Computed values

At the r2SCAN level, an In atom (with a share of the trapped electrons; neighbours O at 2.17, 2.22 and 2.23 Å; nearest metal Zn at 2.58 Å; 1.42 Å from the defect) at an O vacancy holding one H (charge -1; as H on metal; the missing O was bonded to 1 In and 3 Zn; nearest metals In at 1.4 Å, Zn at 2.2 Å, Zn at 2.4 Å, Zn at 3.0 Å and In at 3.2 Å) in glassy InGaZnO<sub>4</sub> (remark: a learned potential made the glass; metals trap two of the electrons, and in HSE06 such forms are almost never as stable as charge +1; includes a lasting rearrangement of the glass) shows a number of s electrons gained within the atom's sphere on introducing the defect of 0.23.